We ran DD-r²SCAN on ruthenium on the silicon site in 4H-SiC (space group P6_3mc, hexagonal) (lowest-energy configuration for each charge state) (remark: not checked against measurements) and found that its lowest principal value of the elastic dipole (positive if it expands the crystal) (charge +1, Fermi level at the valence band top) is 3.6 eV, its middle principal value of the elastic dipole (positive if it expands the crystal) (charge +1, Fermi level at the valence band top) is 7.3 eV and its highest principal value of the elastic dipole (positive if it expands the crystal) (charge +1, Fermi level at the valence band top) is 8.7 eV.

When tantalum on the hafnium site in o-HfO2 (space group Pca2_1, orthorhombic) (lowest-energy configuration for each charge state) is calculated with DFT (r2SCAN) (remark: the supercell may bias an open shell's anisotropy; not checked against measurements), the lowest principal value of the elastic dipole (positive if it expands the crystal) (charge 0) is -3.5 eV, the middle principal value of the elastic dipole (positive if it expands the crystal) (charge 0) is -2.0 eV and the highest principal value of the elastic dipole (positive if it expands the crystal) (charge 0) is -1.6 eV.

When a copper substitutional neighboring a single vacancy in hcp Co (ground-state configuration along the migration path) is calculated with DFT-PBEsol (remark: a rival form or path lies close; the same calculation in RPBE missed its lab check), the lowest principal value of the elastic dipole (positive if it expands the crystal) is -4.3 eV, the middle principal value of the elastic dipole (positive if it expands the crystal) is -3.7 eV and the highest principal value of the elastic dipole (positive if it expands the crystal) is -3.2 eV.

We ran DFT (r2SCAN) on copper on the magnesium site in magnesium oxide (MgO) (space group Fm-3m, cubic) (lowest-energy configuration for each charge state) (remark: the supercell may bias an open shell's anisotropy; not checked against measurements) and found that its lowest principal value of the elastic dipole (positive if it expands the crystal) (charge 0) is -2.7 eV, its middle principal value of the elastic dipole (positive if it expands the crystal) (charge 0) is 1.9 eV and its highest principal value of the elastic dipole (positive if it expands the crystal) (charge 0) is 1.9 eV.

When magnesium on the zinc site neighboring a fluorine interstitial defect in indium gallium zinc oxide (InGaZnO4) (space group P2/m, monoclinic) (cation-ordered phase, lowest-total-energy configuration at each defect charge) is calculated with hybrid DFT (HSE06) (remark: not checked against measurements), the lowest principal value of the elastic dipole (positive if it expands the crystal) (charge -1, Fermi level at the valence band top) is 1.3 eV, the middle principal value of the elastic dipole (positive if it expands the crystal) (charge -1, Fermi level at the valence band top) is 10.0 eV and the highest principal value of the elastic dipole (positive if it expands the crystal) (charge -1, Fermi level at the valence band top) is 13.0 eV.

When boron on the aluminum site neighboring a nitrogen vacancy in wurtzite AlN (space group P6_3mc, hexagonal) (lowest-energy configuration for each charge state) is calculated with hybrid DFT (HSE06) (remark: not checked against measurements), the lowest principal value of the elastic dipole (positive if it expands the crystal) (charge -1, Fermi level at the valence band top) is -16.2 eV, the middle principal value of the elastic dipole (positive if it expands the crystal) (charge -1, Fermi level at the valence band top) is -0.5 eV and the highest principal value of the elastic dipole (positive if it expands the crystal) (charge -1, Fermi level at the valence band top) is 6.9 eV.

We ran DFT-PBEsol on a lanthanum interstitial defect in β-Si3N4 (space group P6_3/m, hexagonal) (ground-state configuration along the migration path) (remark: not checked against measurements) and found that its lowest principal value of the elastic dipole (positive if it expands the crystal) (charge +3, Fermi level at the valence band top) is -3.1 eV, its middle principal value of the elastic dipole (positive if it expands the crystal) (charge +3, Fermi level at the valence band top) is 19.5 eV and its highest principal value of the elastic dipole (positive if it expands the crystal) (charge +3, Fermi level at the valence band top) is 19.5 eV.

We ran hybrid DFT (HSE06) on carbon on the aluminum site neighboring carbon on the aluminum site in alpha-Al2O3 (lowest-energy configuration for each charge state) (remark: the supercell may bias an open shell's anisotropy; not checked against measurements) and found that its lowest principal value of the elastic dipole (positive if it expands the crystal) (charge +3, Fermi level at the valence band top) is -10.6 eV, its middle principal value of the elastic dipole (positive if it expands the crystal) (charge +3, Fermi level at the valence band top) is -5.1 eV and its highest principal value of the elastic dipole (positive if it expands the crystal) (charge +3, Fermi level at the valence band top) is 38.0 eV.